{"formula": "monoclinic Ti4Mo3", "sg": "Cm", "case": "-1% biaxial strain parallel to (010)", "xc": "HSE", "mean atomic volume [Å³ per atom]": 16}
{"formula": "Ba2PdNiSb2", "sg": "P-6m2", "case": "+2.4% biaxial strain in the (0001) plane", "xc": "HSE", "calculated energy band gap [eV]": 0.0}